Computed values

## Cu5O2(AsO4)2 (P-1)
Boltzmann equation in r²SCAN+U results
share of the lattice thermal conductivity that is tunnelling between modes at 300 K by the Boltzmann equation in r2SCAN+U: 18.00 %
mean width of the phonons, as a share of their frequency, in r2SCAN+U at 300 K: 4.0 %